First-principles data

The (11-20) surface of CuPt-ordered InGaAs2 (R3m) (8.3 Å film) was studied in DFT (PBEsol), where its surface formation energy equals 0.5 J m-2.

NaBaPbReO$_{6}$ (F-43m) was studied in LAK, where its theoretical electronic band gap equals 2.2 eV.

Within revTPSS, a neutral N vacancy (V$_\text{N}$) (next to 5 Ta) in TaNbN$_{2}$ (Pm) (24-atom supercell) is found to have a near-Fermi-level density of states (DOS, window half-width ≈ 0.4 eV) of 0.242 states/eV per atom.

Within LDA (VWN), As substituting for S (site 3 of 3) in NbWS3Se (P3m1) (16.7% As) (remark: doubtful) is found to have a near-Fermi-level density of states (DOS, window half-width ≈ 0.4 eV) of 0.575 states/eV per atom.